Bis(ethylcyclopentadienyl)ruthenium adsorbed on a full inhibitor layer of (dimethylamino)trimethylsilane (bound by SiMe3(NMe2) → SiC3H9* + C2H6N*; 0.8 per nm²) on clean a-HfO2 surface (1.19 nm² surface unit cell) was studied in r2SCAN+rVV10 (remark: one patch of a glass that a learned potential made), where its shortest adsorbate–surface C–Hf distance (C of the adsorbate, Hf of the surface) equals 3.17 Å, its z-position of the precursor Ru relative to the top heavy atom of the undisturbed layer equals 0.3 Å and its adsorbate net charge from Bader analysis equals 0.00 e.